Computed values

compound & space group & case & functional & remark & result \\
\hline
TiN & Fm-3m, cubic & freestanding nanowire (growth direction [100], diameter 1.19 nm), 50-atom Ti$_{25}$N$_{25}$ repeat unit & DFT-r2SCAN & - & electronic density of states at the Fermi energy, N(E$_{F}$) 0.477 states/(eV atom) \\
ordered In$_{0.125}$Al$_{0.875}$N & Cm, monoclinic & Cl dopant on a N site, ordered alloy, Wyckoff position 2a, coordinated by 4 Al at an average distance of 1.94 Å, chemical potentials referenced to the elemental phases & DFT-HSE06 & a lower state may be missing; not checked against measurements & E$_{form}$ (E$_{F}$ at midgap) 1.69 eV; thermodynamically stable charge state at E$_{F}$ = E$_{VBM}$ + E$_{g}$/2 2 e; defect formation energy of the +2 charge state for E$_{F}$ at the valence band edge -2.86 eV \\
amorphous-phase InGaZnO$_{4}$ & - & O atom (neighbours Zn at 1.96 Å (which has 3 O), In at 2.02 Å (5 O), In at 2.18 Å (6 O); 3.08 Å from the defect) at an O vacancy holding one H (charge +1; as H on metal; the missing O was bonded to 1 In and 3 Zn; nearest metals Zn at 1.9 Å, Zn at 2.0 Å, In at 2.0 Å, Zn at 2.8 Å and Zn at 3.3 Å) & LAK on r2SCAN geometries & such values missed their lab check; a learned potential made the glass; includes a lasting rearrangement of the glass & nuclear quadrupole coupling constant C_Q of ¹⁷O 3.05 MHz; quadrupole asymmetry parameter η 0.69 \\
amorphous Al$_{2}$O$_{3}$ surface with OH at an areal density of 7.2 nm⁻² & - & C atom (bonded to 3 H and N; one of 6 alike) of intact adsorbed SiH(NMe2)3, at a coverage of 0.90/nm² & HSE06 ΔSCF on r2SCAN+rVV10 geometries & not checked against measurements; one small patch, and a learned potential made the glass; the surface is metastable, as it has a lower form & C 1s XPS chemical shift vs. gas-phase SiH[N(CH3)2]3 (C bonded to 3 H and N) 0.20 eV \\
t-HfO$_{2}$:Al (P42/nmc) with 12.5% Al on the cation sublattice and 3.12% charge-compensating V_O on the O sublattice & - & polar-phase (111) in-plane lattice, ε$_{∥}$ = 0%, this phase in its lowest-energy epitaxial orientation, single quasirandom Hf$_{28}$Al$_{4}$O$_{62}$ supercell & DFT (LDA) & the same calculation in r2SCAN+rVV10 missed its lab check; the tetragonal cell is distorted, and is tetragonal only on average & mean static relative permittivity at constant strain 23.2; clamped static out-of-plane κ for a fourfold axis about 55° to the film normal 23.4; lowest eigenvalue of the clamped static dielectric tensor 18.5; middle principal static relative permittivity at fixed strain 23.9; largest principal static relative permittivity ε^S 27.1 \\
atomic H adsorbed on Mo(110) precovered with 2.3 C6H6 per nm² & - & 1.75 nm² cell & optB88-vdW//rev-vdW-DF2 & the same calculation in rev-vdW-DF2 missed its lab check on clean surfaces & formation energy w.r.t. H$_{2}$ gas -0.65 eV \\
reaction of SiH$_{2}$(NH$_{2}$)-NHSiH$_{3}$ (H-rich nitride or polysilazane model cluster) with liquid water to break the Si–N bond & - & associative mechanism, in pure water, 3 extra water molecules treated explicitly & DLPNO-CCSD(T)/CBS//B3LYP-D4 plus ωB97M-V/SMD solvation & this method missed its lab check; in ωB97M-V/SMD it lies below a neighboring minimum, so is no barrier from that side & Gibbs free energy change at 25 °C from the isolated reactants to the third transition state (transfer of hydrogen) 27.8 kJ/mol \\
amorphous Si$_{3}$N$_{4}$ surface with 4.3 NH$_{2}$ nm⁻² and 4.3 NH nm⁻² & - & WCl5 adsorbed, surface cell area 1.16 nm², p = 10 Pa & transition-state theory on rev-vdW-DF2//r2SCAN+rVV10 & not checked against measurements; includes a surface proton's move; one patch of a glass that a learned potential made; the slab has a lower form & base-10 logarithm of the equilibrium fractional coverage of the intact adsorbate at 250 °C, without reactions 0.0 \\